In$_2$O$_3$ with an amorphous structure, In atom (neighbours O at 2.12, 2.12, 2.14, 2.20, 2.25 and 2.38 Å; nearest metal In at 3.32 Å; 2.42 Å from the defect) at interstitial H (charge +1; as a hydroxyl; nearest metals In at 2.4 Å, In at 2.6 Å, In at 2.7 Å, In at 2.9 Å and In at 3.0 Å) by LAK ΔSCF on r2SCAN geometries (remark: not checked against measurements; a learned potential made the glass; without the cell's charged background, about 0.2 eV higher per unit of positive charge) -> In 3d binding energy relative to the average for indium in the defect-free film 0.09 eV
a-In-Ga-O (cation ratio In:Ga = 1:2), In atom (with a share of the trapped electrons; neighbours O at 2.14, 2.15, 2.18 and 2.32 Å; nearest metal Ga at 2.68 Å; 4.67 Å from the defect) at an O vacancy holding one H (charge -1; as H on metal; the missing O was bonded to 3 Ga; nearest metals Ga at 2.0 Å, Ga at 2.0 Å, Ga at 2.6 Å, In at 3.2 Å and Ga at 3.3 Å) by r2SCAN ΔSCF (remark: not checked against measurements; a learned potential made the glass; metals trap two of the electrons, and in HSE06 such forms are almost never as stable as charge +1; without the cell's charged background, about 0.2 eV higher per unit of positive charge) -> In 3d binding energy relative to the average for indium in the defect-free film -0.66 eV